## W (110), bare, HfCl4 adsorbed on a full inhibitor layer of phenol (bound by phenol → C6H5O* + ½ H2; 2.7 per nm²), less one molecule per cell,, simulation cell cross-section 1.48 nm²
transition-state theory on optB88-vdW//r2SCAN+rVV10 results
remark: not checked against measurements; with estimated vibrations
Arrhenius activation energy of molecular desorption at 250 °C: 2.20 eV
common logarithm of k_des in s⁻¹ for the molecularly adsorbed species leaving intact at 150 °C: -8.0
common logarithm of k_des in s⁻¹ for the molecularly adsorbed species leaving intact at 250 °C: -2.9
common logarithm of k_des in s⁻¹ for the molecularly adsorbed species leaving intact at 350 °C: 0.5

## non-crystalline HfO₂ with 6.7 surface OH groups per square nanometer, (cyclopentadienyl)tris(dimethylamido)zirconium adsorbed on a full inhibitor layer of (dimethylamino)trimethylsilane (bound by SiMe3(NMe2) + H* → SiC3H9* + C2H7N; 2.5 per nm²), less one molecule per cell,, simulation cell cross-section 1.19 nm²
transition-state theory on optB88-vdW//r2SCAN+rVV10 results
remark: not checked against measurements; one patch of a glass that a learned potential made; with estimated vibrations
Arrhenius activation energy of molecular desorption at 250 °C: 1.33 eV
common logarithm of k_des in s⁻¹ for the molecularly adsorbed species leaving intact at 150 °C: 3.2
common logarithm of k_des in s⁻¹ for the molecularly adsorbed species leaving intact at 250 °C: 6.2
common logarithm of k_des in s⁻¹ for the molecularly adsorbed species leaving intact at 350 °C: 8.3